Calculated properties

TiSi5C6 (P3m1) was studied in r2SCAN, where its volume equals 10.8 Å³/atom. RuAl2 (Cmcm) was studied in LDA, where its volume equals 13.4 Å³/atom. Within r2SCAN+SOC, Au3SeF2 (Immm, No. 71) is found to have a density of states within about 0.2 eV of the Fermi level of 0.212 states/eV per atom. Within PBEsol, GaVO4 (C2/m) is found to have a bulk modulus of 159 GPa. Within optB86b-vdW, IrRhIn2 (P4/mmm, No. 123) (remark: doubtful: it includes the strain energy of another functional's geometry) is found to have a formation energy of -0.22 eV/atom. Within r2SCAN+D3(BJ), Hf3Se2 (I4/mmm, No. 139) ([110] axis strained by +1.5%, remaining dimensions unchanged) is found to have a lowest optical phonon at the zone centre (negative if imaginary) of 70.79 cm⁻¹. Ga4AlN4Sb (R3m, No. 160) was studied in PBEsol (remark: without LO-TO splitting), where its highest zone-center phonon frequency equals 697 cm-1. Within r2SCAN+SOC, YbHgSn (P63mc, No. 186) (under biaxial strain of +2% in the (0001) plane) is found to have an energy relative to the unstrained cell of 8.584 meV/atom and a mean in-plane stress, positive in tension of 2.467 GPa. Within HSE06, CaScSeS (R3m, No. 160) (remark: without LO-TO splitting) is found to have a highest zone-center phonon frequency of 298 cm-1. Within MS-PBEl, V2Co3Ni (Cmmm, No. 65) is found to have a volume of 10.9 Å³/atom. ZrAuZn4 (P6/mmm, No. 191) was studied in SevenNet-l3i5 (machine-learned potential), where its volume equals 16.3 Å³/atom. Experimentally, unstrained SrFeO3 (cubic perovskite, Pm-3m) has an ordered moment of 2.7 μB (for Fe, 77 K, stoichiometric, helical order). cubic perovskite SrFeO3 (Pm-3m, No. 221) ([001] axis strained by +4.5%, remaining dimensions unchanged) was studied in r2SCAN+rVV10, where its density of states within about 0.2 eV of the Fermi level equals 0.148 states/eV per atom, its spin polarisation near the Fermi level equals 36.50 %, its largest spin moment on one atom equals 3.424 μB, its energy relative to the unstrained cell equals 16.06 meV/atom and its uniaxial stress, positive in tension equals 10.20 GPa. Within GW (G0W0 from PBEsol), Mo2P3 (P-6m2, No. 187) is found to have a density of states within about 0.2 eV of the Fermi level of 0.219 states/eV per atom. Within rVV10, ZrSe2 (P63mc) is found to have a volume of 26.4 Å³/atom. FrGaS2 (C2/c) was studied in MS1, where its calculated band gap equals 3.60 eV. Within LDA, MgTaPt2 (P4/mmm, No. 123) is found to have a formation energy of -0.78 eV/atom.